OF2 (Imm2); r2SCAN+rVV10; cell volume per atom 13.9 A^3/atom
Cs2CaGeCl6 (Fm-3m); r2SCAN+rVV10; bulk elastic modulus 31 GPa
Sr3WO6 (C2/c); r2SCAN+U; bulk elastic modulus 97 GPa
Ta2NiRu3Zn2 (Pn-3m); r2SCAN; ρ_calc 12.54 g/cm³; formation energy with respect to competing phases 38 meV atom⁻¹; cohesive energy 5.65 eV atom⁻¹; DOS at EF 0.42 per eV per atom